Simulation summary

When a-NiZrSi (atomic ratio Ni:Zr:Si = 54:19:27) is calculated with r2SCAN meta-GGA (remark: a learned potential made the glass), the harmonic lattice specific heat CV at 500 K is 0.424 J/g·K and the harmonic lattice specific heat CV at 600 K is 0.429 J/g·K.

When non-crystalline SiN:H (64 at.% Si, 9 at.% N and 27 at.% H, 2.093 g/cc) is calculated with r2SCAN+rVV10 (remark: a learned potential made the glass), the harmonic lattice specific heat CV at 100 K is 0.306 J/g·K, the harmonic lattice specific heat CV at 150 K is 0.481 J/g·K, the harmonic lattice specific heat CV at 200 K is 0.625 J/g·K, the harmonic lattice specific heat CV at 250 K is 0.738 J/g·K, the harmonic lattice specific heat CV at 300 K is 0.823 J/g·K and the harmonic lattice specific heat CV at 400 K is 0.940 J/g·K.

When non-crystalline Ta–Zr–Ba–O (18.6 at.% Ta, 9.9 at.% Zr, 2.5 at.% Ba and 68.9 at.% O) is calculated with r2SCAN+rVV10 (remark: a learned potential made the glass), the harmonic lattice specific heat CV at 100 K is 0.139 J/g·K, the harmonic lattice specific heat CV at 150 K is 0.206 J/g·K, the harmonic lattice specific heat CV at 200 K is 0.258 J/g·K, the harmonic lattice specific heat CV at 250 K is 0.297 J/g·K, the harmonic lattice specific heat CV at 300 K is 0.326 J/g·K and the harmonic lattice specific heat CV at 400 K is 0.364 J/g·K.

When amorphous Ti63Al24La13 oxide is calculated with r2SCAN+rVV10 (remark: a learned potential made the glass), the harmonic lattice specific heat CV at 500 K is 0.732 J/g·K and the harmonic lattice specific heat CV at 600 K is 0.761 J/g·K.

When non-crystalline Hf–Zr–Si–O (17.3 at.% Hf, 10.3 at.% Zr, 5.7 at.% Si and 66.7 at.% O) is calculated with r2SCAN+rVV10 (remark: a learned potential made the glass), the harmonic lattice specific heat CV at 500 K is 0.415 J/g·K and the harmonic lattice specific heat CV at 600 K is 0.431 J/g·K.

We ran r2SCAN+rVV10 on non-crystalline Si–Sr–O–N (32.1 at.% Si, 7.5 at.% Sr, 37.4 at.% O and 22.9 at.% N) (remark: a learned potential made the glass) and found that its harmonic lattice specific heat CV at 100 K is 0.218 J/g·K, its harmonic lattice specific heat CV at 150 K is 0.342 J/g·K, its harmonic lattice specific heat CV at 200 K is 0.449 J/g·K, its harmonic lattice specific heat CV at 250 K is 0.539 J/g·K, its harmonic lattice specific heat CV at 300 K is 0.615 J/g·K and its harmonic lattice specific heat CV at 400 K is 0.728 J/g·K.

We ran r2SCAN+rVV10 on non-crystalline GeSe (atomic ratio Ge:Se = 8:92) (remark: a learned potential made the glass) and found that its harmonic lattice specific heat CV at 500 K is 0.312 J/g·K and its harmonic lattice specific heat CV at 600 K is 0.314 J/g·K.

When non-crystalline Si–Zr–O–N (33.5 at.% Si, 4.6 at.% Zr, 33.4 at.% O and 28.5 at.% N) is calculated with r2SCAN+rVV10 (remark: a learned potential made the glass), the harmonic lattice specific heat CV at 100 K is 0.193 J/g·K, the harmonic lattice specific heat CV at 150 K is 0.330 J/g·K, the harmonic lattice specific heat CV at 200 K is 0.451 J/g·K, the harmonic lattice specific heat CV at 250 K is 0.555 J/g·K, the harmonic lattice specific heat CV at 300 K is 0.642 J/g·K and the harmonic lattice specific heat CV at 400 K is 0.772 J/g·K.